Hf2ZrSnSeS7 [P1] by r²SCAN+rVV10 => S–neighbour distance averaged over the 3 closest atoms 2.559 Å
NbSn2TeS3Se2 [Cm] by r²SCAN+D3(BJ) => S–neighbour distance averaged over the 3 closest atoms 2.563 Å, Te–neighbour distance averaged over the 3 closest atoms 2.887 Å
Hf4Se7S [Pm] by r²SCAN+D3(BJ) => S–neighbour distance averaged over the 3 closest atoms 2.546 Å, Se–neighbour distance averaged over the 3 closest atoms 2.667 Å
Ta2WS6 [C2/m] by r²SCAN+D3(BJ) => S–neighbour distance averaged over the 3 closest atoms 2.459 Å
ZrSnPtSe4S2 [Cm] by r²SCAN+rVV10 => S–neighbour distance averaged over the 3 closest atoms 2.525 Å, Se–neighbour distance averaged over the 3 closest atoms 2.646 Å
Sn2PtS6 [C2/m] by HSE06+D3 => S–neighbour distance averaged over the 3 closest atoms 2.493 Å
Rb2In2Se3S [Pm] by DFT-HSE06 => S–neighbour distance averaged over the 3 closest atoms 2.709 Å, Se–neighbour distance averaged over the 3 closest atoms 2.781 Å
In3Al3SeSTe4 [Cm] by HSE06+D3 => S–neighbour distance averaged over the 3 closest atoms 2.452 Å, Se–neighbour distance averaged over the 3 closest atoms 2.558 Å
BaAg2VSe2S2 [C2] by DFT-PBEsol => S–neighbour distance averaged over the 3 closest atoms 2.506 Å, Se–neighbour distance averaged over the 3 closest atoms 2.562 Å
HfTiSnSe5S [Cm] by HSE06+D3 => S–neighbour distance averaged over the 3 closest atoms 2.467 Å, Se–neighbour distance averaged over the 3 closest atoms 2.648 Å
Rb2In2SeS3 [Pm] by DFT-HSE06 => S–neighbour distance averaged over the 3 closest atoms 2.680 Å, Se–neighbour distance averaged over the 3 closest atoms 2.752 Å
Mo3S4Te2 [Cm] by r²SCAN+rVV10 => S–neighbour distance averaged over the 3 closest atoms 2.414 Å